Simulation summary

r²SCAN+U+rVV10 run on trigonal MnHfBr₆ (manganese hafnium bromide) [P3̄1c, No. 163] finished: Mn-site μ_spin magnitude (incl. SOC) = 4.55 μB
r2SCAN run on tetragonal ZrPd₅As (zirconium palladium arsenide) [P4/mmm, No. 123] finished: bulk elastic modulus = 166 GPa
r2SCAN run on tetragonal Ca-La-Sn compound CaLaSn₆ [P4/mmm, No. 123] finished: bare conduction-electron plasma energy E_p = 6.17 eV, lowest principal unscreened plasma frequency = 6.02 eV, energy of the lowest plasmon mode = 13.34 eV, plasmonic quality factor −ε_1/ε_2 at 633 nm = 1.1, solar-weighted absorptance of an optically thick sample = 22 %, T_lum (film thickness 10 nm) = 20 %
HSE06 run on cubic Rb₄PbU₃S₁₂ (rubidium lead uranium sulfide) [Im3̄m, No. 229] finished: calculated band gap E_g = 1.3 eV
r²SCAN+rVV10 run on orthorhombic RbUTiTe₅ (rubidium uranium titanium telluride) [Pmma, No. 51] finished: net magnetization = 0.0 μ_B/atom
r2SCAN run on hexagonal Ba₄Mg₃H₁₄ (barium magnesium hydride) [P6̄2m, No. 189] finished: electric field gradient V_zz at Mg = -0.92 ×10²¹ V/m², electric field gradient asymmetry η at the magnesium nucleus = 0.40, magnitude of e²qQ/h at the Mg site = 4.43 MHz, max. NQR freq. (Mg) = 1.29 MHz
r2SCAN run on Mg2ScPN4 [Pmn21] finished: electron DOS effective mass = 1.7 m_e, effective conduction band density of states (300 K) = 5.7e+19 cm⁻³, energy separation between the two lowest conduction bands = 0.41 eV, hole mass = 3.5 m_e, m_h* (DOS) = 5.1 m_e, VB effective density of states at 300 K = 2.9e+20 cm⁻³
r2SCAN run on monoclinic Sc-Ni-Au compound Sc₈NiAu₂ [C2/m, No. 12] finished: μ_0M = 0.10 T, spin polarization at the Fermi level = 78 %
r2SCAN run on monoclinic Pr-Co-Al compound Pr₂Co₂Al [C2/c, No. 15] finished: optical dielectric constant (real part, 633 nm) = -2.8, imaginary relative permittivity (2nk) at 633 nm = 25
r2SCAN run on orthorhombic Ta₂Ni₃S₈ (tantalum nickel sulfide) [Pbam, No. 55] finished: ratio of bulk modulus to shear modulus = 1.20, longitudinal sound velocity = 3.83 km s⁻¹, transverse sound velocity = 2.41 km s⁻¹, average elastic wave velocity v_m = 2.65 km s⁻¹, Debye characteristic temperature = 296 K, minimum lattice thermal conductivity = 0.68 W/m·K
r2SCAN run on Mg5Pt4Ag [P4/mmm] finished: bulk elastic modulus = 114 GPa
r²SCAN+U run on monoclinic CaBiCoO₅ (calcium bismuth cobalt oxide) [P2₁/c, No. 14] finished: hole effective mass along the b axis = 8.9 m_e, hole effective mass at 9° from the c axis = 10 m_e, effective mass of holes at 9° to the bc-plane normal = 37 m_e
r²SCAN+rVV10 run on monoclinic Zn(NH₃)₂Se₄ [P2₁, No. 4] finished: n(Zn 3d) per atom summed over filled states = 10, barycentre of the filled part of the Zn 3d band referenced to the valence band edge E_v = -6.07 eV, n(N 2p) per atom summed over filled states = 4.4, barycentre of the filled part of the N 2p band referenced to the valence band edge E_v = -6.69 eV, n(H 1s) per atom summed over filled states = 0.5, barycentre of the filled part of the H 1s band referenced to the valence band edge E_v = -7.83 eV
HSE06 run on inverse spinel CuGa₂O₄ [Imma, No. 74] finished: calculated band gap E_g = 3.2 eV [experimental value: CuGa2O4 (amorphous): optical gap 3.59 eV (film, as-deposited by RF sputtering, not crystallized, Tauc plot)]
HSE06 run on CsCdFe2Cl8 [P-1] finished: calculated band gap E_g = 1.2 eV
r2SCAN run on orthorhombic ordered CoSb₀.₅P₀.₅ [Pmmn, No. 59] finished: net magnetization = 0.0 μ_B/atom